Calculated properties

Compound, Functional, Minimum adatom–Ni distance in the ground-state adsorption geometry [Å], "Adsorption height at the most stable site, measured from the clean surface's topmost atom [Å]", Bader charge in the ground-state adsorption site [e], Adatom spin moment magnitude (Hirshfeld) at the preferred adsorption site [Bohr magnetons], E_hcp − E_fcc [eV]
isolated Ti adatom on Ni(111) under 1.5% biaxial compressive strain, RPBE, 2.22, 1.65, 1.06, 0.40, -0.074